Sc2WO6 in P42/mnm | AMSET without the carriers' screening of phonons (r2SCAN's bands fitted to HSE06's, with spin-orbit coupling) | share of polar phonons in the pure crystal's scattering of electrons at 900 K: 99 % | ratio of the best axis's peak power factor with electrons at 900 K by AMSET to the worst axis's at that doping: 2.1 | peak power factor with electrons at 900 K by AMSET along the best axis: 3.3 μW/(cm K²) | conductivity with 10¹⁹ electrons per cm³ at 900 K by AMSET: 1 S/cm | mobility with 10¹⁹ electrons per cm³ at 900 K by AMSET: 1 cm²/(V s)
monoclinic In₂Ge₂O₇ | AMSET without the carriers' screening of phonons (r2SCAN's bands fitted to HSE06's, with spin-orbit coupling) | share of polar phonons in the pure crystal's scattering of electrons at 900 K: 99 % | ratio of the best axis's peak power factor with electrons at 900 K by AMSET to the worst axis's at that doping: 1.1 | peak power factor with electrons at 900 K by AMSET along the best axis: 1.5 μW/(cm K²) | conductivity with 10¹⁹ electrons per cm³ at 900 K by AMSET: 11 S/cm | mobility with 10¹⁹ electrons per cm³ at 900 K by AMSET: 7 cm²/(V s)
pyrochlore Y₂Ge₂O₇ | AMSET without the carriers' screening of phonons (r2SCAN's bands fitted to HSE06's, with spin-orbit coupling) | share of polar phonons in the pure crystal's scattering of electrons at 900 K: 97 % | ratio of the best axis's peak power factor with electrons at 900 K by AMSET to the worst axis's at that doping: 1.0 | peak power factor with electrons at 900 K by AMSET along the best axis: 2.5 μW/(cm K²) | conductivity with 10¹⁹ electrons per cm³ at 900 K by AMSET: 19 S/cm | mobility with 10¹⁹ electrons per cm³ at 900 K by AMSET: 12 cm²/(V s)
bismuth indium sulfide (BiInS₃) in P2₁/m | AMSET without the carriers' screening of phonons (r2SCAN's bands fitted to HSE06's, with spin-orbit coupling) | share of polar phonons in the pure crystal's scattering of electrons at 900 K: 97 % | ratio of the best axis's peak power factor with electrons at 900 K by AMSET to the worst axis's at that doping: 16.0 | peak power factor with electrons at 900 K by AMSET along the best axis: 6.2 μW/(cm K²) | conductivity with 10¹⁹ electrons per cm³ at 900 K by AMSET: 13 S/cm | mobility with 10¹⁹ electrons per cm³ at 900 K by AMSET: 8 cm²/(V s)
zircon-type ScVO₄ in I4₁/amd | AMSET without the carriers' screening of phonons (r2SCAN's bands fitted to HSE06's, with spin-orbit coupling) | share of polar phonons in the pure crystal's scattering of electrons at 900 K: 100 % | ratio of the best axis's peak power factor with electrons at 900 K by AMSET to the worst axis's at that doping: 1.3 | peak power factor with electrons at 900 K by AMSET along the best axis: 3.4 μW/(cm K²) | conductivity with 10¹⁹ electrons per cm³ at 900 K by AMSET: 4 S/cm | mobility with 10¹⁹ electrons per cm³ at 900 K by AMSET: 2 cm²/(V s)
cubic HfW₂O₈ | AMSET without the carriers' screening of phonons (r2SCAN's bands fitted to HSE06's, with spin-orbit coupling) | share of polar phonons in the pure crystal's scattering of electrons at 900 K: 94 % | ratio of the best axis's peak power factor with electrons at 900 K by AMSET to the worst axis's at that doping: 1.0 | peak power factor with electrons at 900 K by AMSET along the best axis: 1.1 μW/(cm K²) | conductivity with 10¹⁹ electrons per cm³ at 900 K by AMSET: 0.00 S/cm | mobility with 10¹⁹ electrons per cm³ at 900 K by AMSET: 0.0 cm²/(V s)
potassium tin oxide (K₂Sn₂O₃) in I2₁3 | AMSET without the carriers' screening of phonons (r2SCAN's bands fitted to HSE06's, with spin-orbit coupling) | share of polar phonons in the pure crystal's scattering of electrons at 900 K: 98 % | ratio of the best axis's peak power factor with electrons at 900 K by AMSET to the worst axis's at that doping: 1.0 | peak power factor with electrons at 900 K by AMSET along the best axis: 15.2 μW/(cm K²) | conductivity with 10¹⁹ electrons per cm³ at 900 K by AMSET: 9 S/cm | mobility with 10¹⁹ electrons per cm³ at 900 K by AMSET: 5 cm²/(V s)
ordered Mg₀.₇₅Cd₀.₂₅Te in P-43m | AMSET without the carriers' screening of phonons (r2SCAN's bands fitted to HSE06's, with spin-orbit coupling) | share of polar phonons in the pure crystal's scattering of electrons at 900 K: 96 % | ratio of the best axis's peak power factor with electrons at 900 K by AMSET to the worst axis's at that doping: 1.0 | peak power factor with electrons at 900 K by AMSET along the best axis: 5.1 μW/(cm K²) | conductivity with 10¹⁹ electrons per cm³ at 900 K by AMSET: 67 S/cm | mobility with 10¹⁹ electrons per cm³ at 900 K by AMSET: 42 cm²/(V s)